Simulation summary

A Fe interstitial (Fe(i)) in 4H-SiC (P63mc, #186) (total spin moment of 2 μB in the +2 charge state and 3 μB in the +1 charge state, with a metastable structure in the +2 charge state) was studied in HISS (remark: a lower electronic state was found; such barriers missed their lab check, and real ones can be far lower), where its Eb (Marcus), hole capture, q = +1 equals 0.00 eV. Within r2SCAN ΔSCF, a N antisite on the Al site (NAl) in 2H-AlN (charge 0, atom: N with 3 N at 1.54 to 1.57 Å, part of the defect) (remark: such values missed their lab check) is found to have a ΔBE(N 1s) vs. defect-free bulk of 4.53 eV, an initial-state N 1s binding-energy shift with respect to the pristine crystal of 4.98 eV and a ΔEB(N 1s) due to final-state effects (vs. the pristine host) of -0.45 eV. Within rev-vdW-DF2, the sublimation 1/2 Ga2(dmae)2Cl4(s) → GaC4Cl2H10NO(g) (2 formula units per primitive cell of the P21/c molecular crystal) (remark: this method missed its lab check on differences between like compounds; probably too high, as the crystal has no thermal expansion or disorder) is found to have a solid-to-vapor entropy change at 1 bar and 298 K of 212 J/(mol K). a 2-atom Pd cluster on Si(111), with one H on each top Si atom (lowest form found, including any reaction with the surface) was studied in r2SCAN+rVV10 (remark: this method missed its lab check; it reacts with the surface, and a lower structure may well be missing), where its Eb/n relative to isolated adatoms (positive = attractive) equals 0.07 eV and its Eb/n relative to isolated gas-phase atoms (positive = bound) equals 3.60 eV.